First-principles data

Within r²SCAN, Ca2MgTeO6 (C2/m, #12) is found to have a me* (DOS) of 0.56 mₑ, an effective density of states in the conduction band at 300 K of 1e+19 per cm³, an energy of the next conduction band above the lowest one of 2.34 eV, an effective mass of holes of 2.0 mₑ, a density of states effective mass of holes of 3.0 mₑ and a VB effective density of states at 300 K of 1.3e+20 per cm³.